crystal, symmetry, case, functional, remark, length of the most stretched Mo–Mo bond at 6% biaxial strain [Å], length of the most stretched Mo–Mo bond at 8% biaxial strain [Å], length of the most stretched Mo–Mo bond at 10% biaxial strain [Å], length of the most stretched Mo–Mo bond at 12% biaxial strain [Å], length of the most stretched Mo–Mo bond at 14% biaxial strain [Å], length of the most stretched Mo–Mo bond at 16% biaxial strain [Å]
cubic Mo, "Im3̄m, no. 229", "(111) biaxial tension, equal in-plane strains, zero out-of-plane normal stress", r²SCAN, past the first instability in r2SCAN, 2.862, 2.909, 2.955, 3.002, 3.049, 3.097